DFT results

HSE12s predicts that AgPt₂Zn₂Ga₂ [#166] has a calculated VBM–CBM gap of 0.00 eV. DFT (r2SCAN) gives Sc₃Co₂Pd [#123] a N(E) within ~0.4 eV of E_F of 0.381 states/eV per atom, a spin polarization around the Fermi energy of 40.55 % and a max. atomic spin moment m_s of 1.252 μB. PET-OMAD-S+D3(BJ) (machine-learned potential) predicts that CdCN₂ (cadmium cyanamide) [#122] (under biaxial strain of +1.5% in the (100) plane, other dimensions fixed) has a ΔE vs. the undeformed cell of 3.735 meV/atom and a mean biaxial stress (tension positive) of 2.517 GPa. DFT-PBEsol predicts that LiNaNb2S6 [Pmm2] has a D_calc of 2.759 g/cm3, a mean nearest-neighbor separation of 2.329 Å, a unit cell dimension a of 4.245 Å, a b lattice parameter of 9.369 Å, a cell parameter along the c axis of 6.175 Å and an average first-shell bond length around the S site of 2.364 Å. G0W0+BSE gives HfSnO₄ [#141] a n_BSE(589 nm) of 2.088. HSE06+BSE predicts that RbScGeCl₆ [#149] has a binding energy E_b of the lowest-energy direct exciton of 1.285 eV, a lowest bright exciton energy of 3.139 eV and a n_BSE(589 nm) of 2.049. DFT-PBEsol predicts that MgHg₃ZnS₅ [#160] has an average volume per atom of 23.5 A^3/atom. DFT (r2SCAN) predicts that MgCdSSe [#156] (-1% (0001) biaxial strain) has a strain perpendicular to the (0001) plane of 0.873 %. MACE-MPA-0 (machine-learned potential) gives Ta₅Pd₂ [#139] (+0.8% (001) biaxial strain) a frequency of the lowest Γ-point optical mode (negative values denote imaginary frequencies) of 59.74 cm-1. r2SCAN+D3(BJ) gives MgCdZn₂Te₄ [#121] (remark: doubtful: it includes the strain energy of another functional's geometry) an enthalpy of formation of -0.64 eV per atom. DFT (LDA) predicts that Sn₄S₅ [#87] (remark: without LO-TO splitting) has an ω_max(Γ) of 212 cm-1. HSE12 gives LaYGaSi [#216] (remark: without LO-TO splitting) an ω_max(Γ) of 206 cm-1. SevenNet-l3i5 (machine-learned potential) predicts that SrY₂Al₉ [#166] has a second-order elastic constant C44 of 19.53 GPa, a ν_VRH of 0.369, a speed of sound (longitudinal, polycrystalline) of 5.126 km/s, a transverse sound velocity v_t of the polycrystalline aggregate of 2.338 km/s and a Debye temperature from elastic constants of 286.3 K. PET-OMAD-S (machine-learned potential) predicts that CdZn₂S₂Se [#36] has a direction-averaged lattice contribution to the thermal conductivity at 300 K of 8.179 W/(m·K) and an orientation-averaged phonon thermal conductivity at 300 K for isotopically pure material of 8.472 W/(m·K). MACE-MPA-0 (machine-learned potential) predicts that Cs₂NaInI₄ [#10] (+2% (001) biaxial strain) has a ΔE vs. the undeformed cell of 1.653 meV/atom and a mean biaxial stress (tension positive) of 0.236 GPa. DFT (LDA) gives Be2PbZnTe4 [P3m1] a m_h* (harmonic average over directions) of 0.415 m₀.